First-principles data

## wurtzite GaN, substitutional Mn impurity at the Ga site adjacent to a substitutional Sn impurity at the Ga site, charge +1, spin 2, about C1 symmetry, nucleus: Ga with 4 N at 1.94 to 1.96 Å, 3.16 Å from the atom with the most spin
DD-PBE0 on HSE06 geometries results
nuclear quadrupole coupling constant (NQCC) of gallium-69: 6.01 MHz
integrated spin magnetization in the atom's Voronoi volume: 0.010 electrons

## β-Ga2O3 in C2/m, Li on Ga's site next to N on O's site, charge 0, spin 1/2, on the O site with 3 Ga at a mean 1.91 Å and the Ga site with 6 O at a mean 2.00 Å, about C1 symmetry, nucleus: Ga with 3 O at 1.80 to 1.85 Å and 1 N at 1.94 Å, 1.94 Å from the atom with the most spin
PBEsol on HSE06 geometries results
nuclear quadrupole coupling constant (NQCC) of gallium-69: -21.9 MHz
integrated spin magnetization in the atom's Voronoi volume: 0.002 electrons